{"formula": "ScLa4", "sg": "I4/mmm", "case": "(101) surface plane, 10.7 Å thick film", "xc": "DFT (PBEsol)", "calculated E_gap [eV]": 0.00}
{"formula": "chalcopyrite AgInS2", "sg": "I-42d", "case": "Ga substituting for Ag, 1 in 8", "xc": "DFT (r2SCAN)", "lattice parameter a [Å]": 5.965, "c-axis lattice parameter [Å]": 11.28, "avg. dopant–NN distance (4 neighbors) [Å]": 2.736, "lattice volume change on a per-atom basis [%]": 1.834}
{"formula": "Ni5GeS2", "sg": "I4/mmm", "xc": "optPBE-vdW", "DOS near E_F (about ±0.4 eV) [states/eV per atom]": 0.596}
{"formula": "nickel germanide (NiGe)", "case": "(10-10) slab, around 10 Å in thickness", "xc": "DFT-LDA", "electron work function [eV]": 4.70}
{"formula": "VP2O7", "sg": "P1", "case": "Cl_O (site 2 of 4), 1 in every 28 substituted", "xc": "DFT (PBEsol)", "remark": "doubtful: it relaxed to a cell whose proportions differ from the given one's by over 8%", "net μ_spin per cell [Bohr magnetons]": 5, "largest on-site spin moment [Bohr magnetons]": 1.216}
{"formula": "Pd2Ge", "sg": "I4/mmm", "case": "Zn_Ge, 1 in every 8 substituted", "xc": "vdW-DF2", "remark": "doubtful: it includes the strain energy of another functional's geometry", "energy of substitution [eV]": -0.58}
{"formula": "Y2NO", "sg": "R-3m", "case": "(10-10) surface plane, 9.8 Å thick film", "xc": "HISS", "calculated E_gap [eV]": 0.00}
{"formula": "Ga2Al2Mn3YO12", "sg": "C2/m", "xc": "mTASK", "remark": "not the ground state", "calculated E_gap [eV]": 2.82}